First-principles data

crystal; system; method; remark; E_seg vs. interstitial solute in bulk Cu (E_seg < 0: segregation favored) [eV]
C at the fcc Cu Σ19(331)[1-10] symmetric tilt grain boundary; interstitial site of lowest energy, 1 impurity atom per 1.11 nm²; r2SCAN; this method missed its lab check; -0.95